First-principles data

Q: What does r2SCAN meta-GGA give for tetragonal ScPd<sub>4</sub>Au<sub>3</sub> (I4/mmm, #139)?
A: The interband ε2 (0.5 eV) is 50, the interband ε2 (0.75 eV) is 67, the interband ε2 (1 eV) is 47, the interband ε2 (1.25 eV) is 34, the interband ε2 (1.5 eV) is 34 and the interband ε2 (2 eV) is 24.

Task: estimate the r2SCAN meta-GGA result for tetragonal Mg<sub>3</sub>Pd<sub>2</sub>Cu (P4/mmm, #123).
Answer: interband ε2 (0.5 eV) 64, interband ε2 (0.75 eV) 29, interband ε2 (1 eV) 16, interband ε2 (1.25 eV) 11, interband ε2 (1.5 eV) 7.6 and interband ε2 (2 eV) 6.6

Task: estimate the r2SCAN meta-GGA result for tetragonal CdBeSe<sub>2</sub> (P-4m2, #115).
Answer: mean Bader basin volume (Cd) 21.1 Å³, mean Bader basin volume (Be) 2.6 Å³ and mean Bader basin volume (Se) 33.1 Å³

Task: estimate the r2SCAN meta-GGA result for monoclinic Y<sub>3</sub>RuSn<sub>3</sub> (C2/m, #12).
Answer: magnetisation 0.025 T and spin polarisation at Fermi level -10 %